* cubic Li$_2$AgSn (space group F$\bar{4}$3m): r²SCAN wavelength (dip in reflectance) 530 nm, reflectance (dip in reflectance) 3 %
* Sr4ZnTi3O12 (space group Im-3m): r²SCAN wavelength (dip in reflectance) 670 nm, reflectance (dip in reflectance) 2 %
* LuAg6O8Cl (space group Fm-3m): r²SCAN wavelength (dip in reflectance) 580 nm, reflectance (dip in reflectance) 20 %
* rhombohedral Y$_3$Pd$_2$Al$_7$ (space group R$\bar{3}$m): r²SCAN wavelength (dip in reflectance) 750 nm, reflectance (dip in reflectance) 46 %
* rhombohedral Ba$_2$PdPt$_3$ (space group R$\bar{3}$m): r²SCAN wavelength (dip in reflectance) 420 nm, reflectance (dip in reflectance) 36 %
* tetragonal Pt$_5$GaSn (space group P4/mmm): r²SCAN wavelength (dip in reflectance) 580 nm, reflectance (dip in reflectance) 60 %
* cubic Ti$_3$Bi (space group Pm$\bar{3}$n): r²SCAN wavelength (dip in reflectance) 410 nm, reflectance (dip in reflectance) 41 %
* tetragonal TiIr$_3$Al$_2$ (space group P4/mmm): r²SCAN wavelength (dip in reflectance) 400 nm, reflectance (dip in reflectance) 44 %